Q: What does PBEsol + Boltzmann transport give for F adatom on hcp Ru(10-10), one per simulation cell (cut with its top layer 0.78 Å above the next, 92 Å² surface cell) (remark: the same calculation in r2SCAN missed its lab check)?
A: The non-specularity 1 − p of electron scattering (0 if specular) is 0.593, the resistivity increase due to surface scattering times film thickness, per surface, for thick films, averaged over the direction of current flow is 4.02 μΩ cm nm, the Δρ·d per surface, thick-film limit, I ∥ [1-210] is 4.91 μΩ cm nm, the Δρ·d per surface, thick-film limit, I ∥ [0001] is 3.13 μΩ cm nm, the defect cross-section for diffuse scattering is 13.8 Å² and the defect-induced increase in the resistivity-thickness product, scaled to a defect density of 1 nm⁻² is 0.93 μΩ cm nm.

Task: estimate the r2SCAN meta-GGA result for copper (Fm-3m) (in shear on (110) along [001], other stresses relaxed) (remark: not checked against measurements; approximate; only a few wavevectors were tested).
Answer: ideal strength (true stress, limited by elastic instability) 13.7 GPa and shear strain (engineering) at the first loss of stability 17.5 %

Q: What does ωB97M-V//ωB97X-D3(BJ) give for the gas-phase dissociative ionization e⁻ + Ga(EtCp) → Ga + EtCp⁺ + 2 e⁻ (remark: not checked against measurements; a ground state's spin is unsure)?
A: The thermochemical reaction threshold ΔE(0 K) is 11.44 eV.

Q: What does optB88-vdW//r2SCAN+rVV10 give for the reaction Ru(tmm)(CO)3 → Ru(tmm)(CO)2* + CO* (Ru(tmm)(CO)3 = tricarbonyl(trimethylenemethane)ruthenium) at a full inhibitor layer of 3-hexyne (bound by hexyne → C6H9* + H*; 2.6 per nm²), less one molecule per cell, on clean C54-TiSi2(001) (1.57 nm² cell) (remark: not checked against measurements; the slab has a lower form)?
A: The apparent activation energy relative to the separated reactants is -1.23 eV and the change in transition-state energy due to the inhibitor (inhibited − uninhibited, most favorable site on each) is 0.96 eV.

Task: estimate the HISS result for interstitial molecular N2 in amorphous indium zinc oxide (In:Zn = 1:2) (at a site beside a void where it rests at charge 0 as an N2 molecule, with N bonded to no metal, and N bonded to Zn at 2.39 Å, Fermi level at the conduction band minimum, against N2 gas) (remark: a learned potential made the glass; not checked against measurements; without dispersion; one site in one model; includes a lasting rearrangement of the glass).
Answer: defect formation energy, q = 0 1.57 eV

Q: What does ωB97M-V//PBE0-D3(BJ) give for the gas-phase reaction AlH2(EtCp) → AlH2(CH3) + cyclo[C(CH2)CHCHCHCH] (remark: not checked against measurements)?
A: The reaction enthalpy at 298 K is 166.0 kJ/mol.

Task: estimate the rev-vdW-DF2 result for the reaction CCHCHC(C)O* → CCHCHCC* + O* on Rh(211) (remark: not checked against measurements).
Answer: ΔE_r (each adsorbed species calculated separately) 0.11 eV

Q: What does DFT (PBEsol) give for wurtzite Al0.75Sc0.25N with Ca on 2.08% of the cation sites and Zr on 2.08% of the cation sites (stress-free, one quasi-random Al34Sc12ZrCaN48 cell, lowest unconstrained path found for polarization reversal in 48 formula units) (remark: not checked against measurements)?
A: The ΔE_sw (switching barrier) is 68.5 meV per formula unit.

Task: estimate the PBEsol + Boltzmann transport result for bcc W(100) with an ordered adlayer of one O atom per primitive surface cell (primitive surface cell) (remark: the same calculation in r2SCAN missed its lab check; the bare face reconstructs in a wider cell; the layer's order was imposed; the layer has no moiré or disorder to scatter from).
Answer: non-specularity 1 − p of electron scattering (0 if specular) 0.324 and Δρ·d per surface, thick-film limit 5.61 μΩ cm nm

Task: estimate the r2SCAN meta-GGA result for a Zn atom (bonded to 4 O; to 5 O without the defect; 3.64 Å from the defect) at interstitial H (charge -1; as a hydroxyl; nearest metals Zn at 2.3 Å, Zn at 2.4 Å, In at 2.7 Å, Zn at 2.7 Å and Zn at 2.8 Å) in amorphous In-Zn oxide (In:Zn = 1:3) (remark: not checked against measurements; a learned potential made the glass; it may ionize in a larger cell; metals trap two of the electrons, and in HSE06 such forms are almost never as stable as charge +1; without the cell's charged background, about 0.2 eV higher per unit of positive charge; with the core hole its sign may differ).
Answer: Zn 1s binding energy shift without final-state effects, relative to the Zn average in the defect-free film -0.08 eV and Zn 1s binding energy shift in the initial-state approximation, relative to the same atom without the defect 0.00 eV

Q: What does PBE0-D3(BJ)//ωB97X-D3(BJ) give for dissociative ionization of gaseous RuOBr into RuBr + O⁺ + 2 e⁻ by electron impact (remark: not checked against measurements; a ground state's spin is unsure)?
A: The thermochemical reaction threshold ΔE(0 K) is 18.36 eV.

Task: estimate the r2SCAN meta-GGA result for substitutional germanium on the aluminum site (Ge_{Al}) in ruthenium monoaluminide (Pm-3m) (remark: not checked against measurements).
Answer: Ge impurity formation energy, referenced to bulk Ge and bulk Al 0.53 eV

Q: What does PBE0-D3(BJ)//ωB97X-D3(BJ) give for the gas-phase dissociative electron attachment e⁻ + InMe2(SiH3) → InMe2⁻ + SiH3 (remark: not checked against measurements)?
A: The thermochemical reaction threshold ΔE(0 K) is 1.44 eV.

Q: What does ωB97M-V/SMD//B3LYP-D4 with no outer waters and a literature proton hydration energy give for the aqueous half-reaction [RuO2(OH)(H2O)2]⁺ + H2O + 2 e⁻ ⇌ [Ru(OH)5(H2O)]⁻ (remark: this method missed its lab check; the method's mean absolute error on like measurements is 0.49 V; a closed shell was kept, though an open one is lower)?
A: The E°_red (vs. SHE) is 1.25 V.

Q: What does r2SCAN on r2SCAN+rVV10 geometries give for a surface Si atom (bonded to 4 Si and Cl; 2.9 Å below the adsorbate-free surface's top heavy atom) beside intact adsorbed imidazole on Si(100)-(2×1), with one Cl on each dimer atom (coverage 0.85 per nm²) (remark: a bond of the surface opens)?
A: The Bader atomic charge q(Si) in the electronic ground state is 0.47 e and the Bader charge of Si with the core hole (hole charge included) is -1.11 e.

Q: What does r2SCAN meta-GGA give for copper in an interstitial position (Cu_{i}) in beta-gallium sesquioxide (charge +1)?
A: The distance between Cu and its 2 nearest O neighbours is 1.80 angstrom, the Cu–O stretching force constant for the 2 nearest O neighbors is 18.1 eV/Å², the distance between Cu and its 2 nearest Ga neighbours is 2.43 angstrom and the Cu–Ga stretching force constant for the 2 nearest Ga neighbors is 3.9 eV/Å².

Task: estimate the detailed balance with unit sticking on rev-vdW-DF2 result for CO2 adsorbed on Si-terminated NbSi2(10-12) (remark: this method missed its lab check on binding energies; the surface itself rearranges; some starts fell apart, so it may be short-lived).
Answer: lg(k_des/s⁻¹) at T = 200 °C 10.2, lg(k_des/s⁻¹) at T = 300 °C 11.2 and lg(k_des/s⁻¹) at T = 400 °C 11.8

Task: estimate the HSE06 hybrid DFT result for polar orthorhombic Hf0.5Zr0.5O2 (space group Pca2_1) with 12.5% of the cations replaced by Sc and 12.5% by Nb (stress-free, one quasi-random Hf12Zr12Sc4Nb4O64 cell, single domain, axis 1 the long one and 3 along the polarization as counted from fluorite) (remark: not checked against measurements).
Answer: e33 -1.53 C/m², e31 -2.77 C/m², e32 -1.92 C/m², e15 -0.50 C/m² and e24 0.60 C/m²

Task: estimate the LAK on r2SCAN geometries result for a Zn atom (bonded to 4 O; 3.95 Å from the defect) at interstitial H (charge -1; as H on metal; nearest metals Zn at 1.7 Å, Zn at 1.9 Å, In at 2.5 Å, Zn at 2.6 Å and Zn at 2.7 Å) in amorphous In-Zn oxide (In:Zn = 1:5) (remark: such values missed their lab check; a learned potential made the glass; usually not the lowest form at this charge; the sign means little, as η is near 1).
Answer: nuclear quadrupole coupling constant C_Q of ⁶⁷Zn 28.7 MHz

Task: estimate the HSE06 hybrid DFT result for substitutional carbon on the boron site paired with hydrogen in an interstitial position (C_{B}–H_{i}) in h-boron nitride (at the measured lattice, charge 0, C3v symmetry).
Answer: hydrogen–carbon bond distance in the defect center 1.086 angstrom

Q: What does transition-state theory on PBE0-D3(BJ) give for the gas-phase reaction Ru(EtCp)2 + NH3 → Ru(EtCp)(NH2) + EtCpH (remark: not checked against measurements; the saddle lies below the separated products; the barrier from the reactants' complex may be much higher)?
A: The base-10 logarithm of the per-molecule reaction rate in s⁻¹ at 200 °C and p(co-reactant) = 100 Pa is -22.4, the base-10 logarithm of the per-molecule reaction rate in s⁻¹ at 300 °C and p(co-reactant) = 100 Pa is -17.2 and the base-10 logarithm of the per-molecule reaction rate in s⁻¹ at 400 °C and p(co-reactant) = 100 Pa is -14.3.

Q: What does r2SCAN+rVV10 give for HO2 on hydroxylated α-Al2O3(0001) with 15.3 bridging OH per nm² (coverage 0.73 per nm², intact) (remark: not checked against measurements)?
A: The electronic adsorption energy ΔE_ads, exothermic negative is -0.98 eV.

Q: What does ωB97X-D3(BJ) give for gaseous MoFCl4 (name: tetrachlorofluoromolybdenum)?
A: The lowest Hirshfeld spin population among the chlorine atoms is 0.04 and the maximum Hirshfeld spin population on a single Cl atom is 0.08.

Task: estimate the transition-state theory on rev-vdW-DF2//r2SCAN+rVV10 result for the reaction O-H* + Ta(NtBu)(NMe2)3 → O-Ta(NHtBu)(NMe2)3* (Ta(NtBu)(NMe2)3 = (tert-butylimido)tris(dimethylamido)tantalum) at a full inhibitor layer of (dimethylamino)trimethylsilane (bound by SiMe3(NMe2) + H* → SiC3H9* + C2H7N; 0.7 per nm²) on methylated amorphous SiO2 (a model of SiOCH), with 2.8 Si-CH3 and 1.4 OH per nm² (1.45 nm² cell, gas at 10 Pa) (remark: not checked against measurements; one patch of a glass that a learned potential made; the product can fall back, so it assumes a further step that takes 1 s; the slab may have a lower form; with estimated vibrations).
Answer: log10 of the net rate per site in s⁻¹ at 150 °C, ignoring competing reactions -5.6, log10 of the net rate per site in s⁻¹ at 250 °C, ignoring competing reactions -7.5 and log10 of the net rate per site in s⁻¹ at 350 °C, ignoring competing reactions -9.2

Task: estimate the DFT (PBEsol) result for Y-doped rocksalt AlN with 4.17% of the cation sites substituted (stress-free, one quasi-random Al46Y2N48 cell) (remark: the same calculation in HSE06 missed its lab check).
Answer: calculated band gap (counting any defect levels) 3.89 eV

Q: What does LAK on r2SCAN geometries give for an O atom (bonded to 2 In and 2 Ga; 3.28 Å from the defect) at an O vacancy holding one H (charge +1; as H on metal; the missing O was bonded to 1 In and 3 Ga; nearest metals Ga at 2.0 Å, In at 2.3 Å, Ga at 2.4 Å, Ga at 2.9 Å and In at 3.6 Å) in amorphous oxide of In and Ga in the atomic ratio 1:5 (remark: such values missed their lab check; a learned potential made the glass)?
A: The ¹⁷O C_Q is 3.54 MHz.

Q: What does r2SCAN+rVV10 give for substitutional P at one Se site next to a vacant Se site in the same Se plane of freestanding single-layer 2H-WSe2 (remark: not checked against measurements)?
A: The pair binding energy (positive = bound) for neutral defects is 0.11 eV.

Task: estimate the ωB97M-V//r2SCAN+rVV10 result for the reaction O-H* + SiMe3(NMe2) → O-SiMe3* + HNMe2 (first ligand exchange) on hydroxylated monoclinic HfO2(-111) with 2.3×10¹⁴ cm⁻² terminal and 2.3×10¹⁴ cm⁻² bridging OH groups (1.31 nm² cell) (remark: not checked against measurements; other bonds change too).
Answer: E(separated products) − E(separated reactants) -1.17 eV, reaction energy excluding product desorption (separated reactants to adsorbed products) -1.60 eV and desorption energy of the gaseous product 0.42 eV

Q: What does harmonic transition-state theory on RPBE//rev-vdW-DF2 give for the dissociation of adsorbed C2H6 into adsorbed C2H5 and H on Mo(110) (remark: the reactant is unbound in this method, so this means little)?
A: The lg(k_fwd/s⁻¹) at 200 °C is 3.5, the lg(k_fwd/s⁻¹) at 300 °C is 4.9 and the lg(k_fwd/s⁻¹) at 400 °C is 5.9.

Task: estimate the r2SCAN+rVV10 result for HfO2 in the tetragonal P42/nmc phase with 3.12% gadolinium and 3.12% tantalum substitution on the cation sublattice (stress-free, one quasi-random Hf30GdTaO64 cell) (remark: the cell is held, and may deform if free; the atoms moved further after the cell was relaxed, which leaves some stress).
Answer: mean BEC of Gd 4.03 e, mean BEC of Hf 5.26 e, mean BEC of Ta 6.13 e and mean BEC of O -2.63 e

Q: What does r2SCAN+rVV10 give for the GaAs(110) surface carrying 11.8 adsorbed chlorine atoms per nm², with no adsorbates beforehand (1.35 nm² cell) (remark: a rebuilt layer, which a real surface needn't reach; from a provisional projection)?
A: The mean ICOHP per Cl–Ga bond, added Cl with 1 Ga neighbours is -6.90 eV and the ICOBI-derived mean bond order of Cl–Ga bonds formed by added Cl having 1 Ga in the first coordination shell is 0.92.

Q: What does r2SCAN meta-GGA give for the L12 Al3Sc(111) / Si-terminated fluorite CoSi2(111) junction (listed from the bottom up, matched at 3:7 surface cells, strained by up to 0.3%, each crystal's close-packed rows turned from the last one's by 11°) (remark: an idealized interface)?
A: The interlayer spacing (between the lower Al3Sc and the upper CoSi2) is 2.11 Å, the minimum interatomic distance d_min(Al–Si) from the lower Al3Sc slab to the upper CoSi2 slab is 2.48 angstrom, the minimum interatomic distance d_min(Al–Co) from the lower Al3Sc slab to the upper CoSi2 slab is 2.66 angstrom, the minimum interatomic distance d_min(Sc–Si) from the lower Al3Sc slab to the upper CoSi2 slab is 2.53 angstrom and the minimum interatomic distance d_min(Sc–Co) from the lower Al3Sc slab to the upper CoSi2 slab is 2.91 angstrom.